Calculations on the (100) surface plane of HfNi2Cu (space group I4/mmm) (slab thickness = 3.8 Å) with HISS+SOC yield a vacuum work function of 3.91 eV. Calculations on a rhodium atom occupying a silicon lattice site in wurtzite-derived BeSiN2 (1 in every 8 substituted) with r2SCAN+D3(BJ) yield a ΔE_sub of 7.65 eV. Calculations on the (100) surface plane of MnCu4S5 (space group I-4) (slab thickness = 8.1 Å) with HSE06 yield a calculated VBM–CBM gap of 0.00 eV. Calculations on Ba3SrPo4 (space group Pm-3m) with HSE06 yield a polycrystalline shear modulus in the Voigt-Reuss-Hill approximation of 16.51 GPa, a Hill Young's modulus E_H of 41.41 GPa, a mixing enthalpy with respect to Fm-3m BaPo and Fm-3m SrPo of 13.44 meV atom⁻¹, a ν_VRH of 0.254, a longitudinal sound velocity v_l (polycrystalline) of 2.846 km/s and a speed of sound (shear waves, polycrystal) of 1.635 km/s. With optB88-vdW, we obtain for CrAl (space group Fd-3m) a calculated max. energy gap near E_F of 0.552 eV and a calculated highest occupied to lowest unoccupied eigenvalue gap of 0.552 eV. Calculations on a gallium atom occupying a tin lattice site (site 2 of 2) in CaPd12Sn3 (space group P4/mmm) (1 in every 6 substituted) with MS-PBEl yield an electronic DOS in a window of about ±0.4 eV centered on the Fermi energy of 0.608 states/eV per atom. Calculations on Cr2Pd4AgAu (space group I4/mmm) with HISS (remark: doubtful: the cells may be in different spin or electronic states, so their differences needn't come from the stated change) yield a net magnetization of 0.99 μ_B/atom. With PBEsol, we obtain for the (001) surface plane of CsTeSe3 (space group P21/c) (slab thickness = 19.6 Å) a calculated minimum direct energy gap of 0.839 eV. Calculations on the (100) surface plane of KNa2P (space group Pmmn) (slab thickness = 19.6 Å) with PBEsol yield an ionisation energy of 3.21 eV. Calculations on a bismuth atom occupying a niobium lattice site in TaNbMo2S8 (space group Pmm2) (1 in every 4 substituted) with r2SCAN+D3(BJ) yield an electronic DOS in a window of about ±0.4 eV centered on the Fermi energy of 0.213 states/eV per atom. Calculations on a zinc atom occupying a chromium lattice site (site 1 of 2) in MnCr2TiSe6 (space group R3) (1 in every 6 substituted) with PBEsol+DMFT yield a highest long-lived on-site d-electron moment in the paramagnetic (PM) phase of 4.527 μB and an instantaneous d-shell moment (maximum over sites) of 4.586 μB. With optB88-vdW, we obtain for the (010) surface plane of Na2TiNi2S4 (space group C2/m) (slab thickness = 5.2 Å) an electronic DOS in a window of about ±0.2 eV centered on the Fermi energy of 0.612 states/eV per atom, a spin polarization near the Fermi level of -31.53 % and a maximum local spin moment of 0.685 μB. With r²SCAN, we obtain for the (111) surface plane of Pd3Ag (space group Pm-3m) (slab thickness = 4.5 Å) a calculated VBM–CBM gap of 0.00 eV. Calculations on Zr3HfTi2GeSi2 (space group Amm2) with r²SCAN yield a cell volume per atom of 18.3 Å³ per atom. With HSE06+D3(BJ), we obtain for a zinc atom occupying an indium lattice site (site 2 of 6) in In6Se5S (space group P3m1) (1 in every 18 substituted) (remark: doubtful) a net μ_spin per cell of 1 μB. Calculations on a copper atom occupying a zinc lattice site (site 5 of 5) in MgZn7SSe7 (space group Cm) (14.3% Cu substitution) with r2SCAN+rVV10 (remark: doubtful) yield a net μ_spin per cell of 0.497 μB and a maximum local spin moment of 0.182 μB.